Simulation summary

1. strontium palladium oxide (SrPd₄O₈) (R3̄m): r²SCAN mean phonon frequency 357 cm-1, Debye temperature of the mean phonon frequency 685 K, widest phonon gap 0 cm-1, zero point energy 66.4 meV/atom, isochoric specific heat at 298 K 0.386 J/(g K)
2. MoRuP (Pnma): r²SCAN mean phonon frequency (Mo) 173 cm-1, mean phonon frequency (Ru) 207 cm-1, mean phonon frequency (P) 339 cm-1
3. MnCrGeO₆ (P4₂nm): r2SCAN+U mean phonon frequency (Mn) 338 cm-1, mean phonon frequency (Cr) 338 cm-1, mean phonon frequency (Ge) 263 cm-1, mean phonon frequency (O) 499 cm-1
4. barium germanide (BaGe) (Cmcm): r²SCAN mean phonon frequency (Ba) 79 cm-1, mean phonon frequency (Ge) 121 cm-1
5. barium calcium magnesium antimonide (BaCaMgSb₂) (Cmc2₁): r2SCAN+rVV10 mean phonon frequency (Ba) 76 cm-1, mean phonon frequency (Ca) 161 cm-1, mean phonon frequency (Mg) 217 cm-1, mean phonon frequency (Sb) 99 cm-1
6. intermetallic YMg₂Cu₉ (P6₃/mmc): r²SCAN mean phonon frequency (Y) 124 cm-1, mean phonon frequency (Mg) 208 cm-1, mean phonon frequency (Cu) 161 cm-1
7. calcium gallium nitride (Ca₃Ga₂N₄) (C2/m): r²SCAN mean phonon frequency (Ca) 228 cm-1, mean phonon frequency (Ga) 214 cm-1, mean phonon frequency (N) 449 cm-1
8. erbium nickel silicide (ErNiSi₃) (Cmmm): r²SCAN mean phonon frequency (Er) 115 cm-1, mean phonon frequency (Ni) 226 cm-1, mean phonon frequency (Si) 297 cm-1
9. KNaNdNbO₅ (P4/nmm): r²SCAN mean phonon frequency (K) 103 cm-1, mean phonon frequency (Na) 233 cm-1, mean phonon frequency (Nd) 133 cm-1, mean phonon frequency (Nb) 276 cm-1, mean phonon frequency (O) 407 cm-1
10. barium zinc oxide (Ba₂ZnO₃) (C2/c): r²SCAN mean phonon frequency (Ba) 102 cm-1, mean phonon frequency (Zn) 191 cm-1, mean phonon frequency (O) 317 cm-1
11. BiAlTeO₆ (P312): r²SCAN mean phonon frequency (Bi) 93 cm-1, mean phonon frequency (Al) 414 cm-1, mean phonon frequency (Te) 262 cm-1, mean phonon frequency (O) 463 cm-1
12. calcium copper fluoride (CaCuF₅) (C2/c): r²SCAN mean phonon frequency (Ca) 227 cm-1, mean phonon frequency (Cu) 291 cm-1, mean phonon frequency (F) 286 cm-1
13. TeSO₄ (Cc): r²SCAN mean phonon frequency (Te) 170 cm-1, mean phonon frequency (S) 472 cm-1, mean phonon frequency (O) 423 cm-1
14. MoNi4 (I4/m): r²SCAN mean phonon frequency (Mo) 186 cm-1, mean phonon frequency (Ni) 205 cm-1
15. B₆C (R3̄m): r²SCAN mean phonon frequency 724 cm-1, Debye temperature of the mean phonon frequency 1388 K, widest phonon gap 98 cm-1, zero point energy 134.6 meV/atom, isochoric specific heat at 298 K 0.974 J/(g K)
16. Sr2PbF6 (Immm): r²SCAN mean phonon frequency (Sr) 145 cm-1, mean phonon frequency (Pb) 82 cm-1, mean phonon frequency (F) 232 cm-1
17. sodium praseodymium osmium oxide (NaPr₂OsO₆) (P2₁/c): r²SCAN mean phonon frequency (Na) 260 cm-1, mean phonon frequency (Pr) 133 cm-1, mean phonon frequency (Os) 191 cm-1, mean phonon frequency (O) 414 cm-1
18. strontium platinum ruthenium oxide (Sr₂PtRuO₆) (C2/m): r²SCAN mean phonon frequency 319 cm-1, Debye temperature of the mean phonon frequency 611 K, widest phonon gap 112 cm-1, zero point energy 59.2 meV/atom, isochoric specific heat at 298 K 0.351 J/(g K)
19. calcium gallium fluoride (CaGaF₅) (C2/c): r²SCAN mean phonon frequency (Ca) 233 cm-1, mean phonon frequency (Ga) 264 cm-1, mean phonon frequency (F) 293 cm-1
20. zinc nickel oxide (ZnNi₉O₁₀) (P1̄): r2SCAN+U mean phonon frequency (Zn) 184 cm-1, mean phonon frequency (Ni) 230 cm-1, mean phonon frequency (O) 413 cm-1
21. Heusler Ni₂TiIn: r²SCAN mean phonon frequency (Ni) 141 cm-1, mean phonon frequency (Ti) 212 cm-1, mean phonon frequency (In) 148 cm-1
22. barium yttrium sulfide (BaY₂S₄) (Pnma): r2SCAN+rVV10 mean phonon frequency (Ba) 93 cm-1, mean phonon frequency (Y) 148 cm-1, mean phonon frequency (S) 222 cm-1
23. silver tungsten oxide (Ag₂W₂O₇) (P1̄): r²SCAN mean phonon frequency (Ag) 92 cm-1, mean phonon frequency (W) 192 cm-1, mean phonon frequency (O) 456 cm-1
24. scandium indium sulfide (ScInS₃) (P2₁/m): r2SCAN+rVV10 mean phonon frequency (Sc) 204 cm-1, mean phonon frequency (In) 117 cm-1, mean phonon frequency (S) 237 cm-1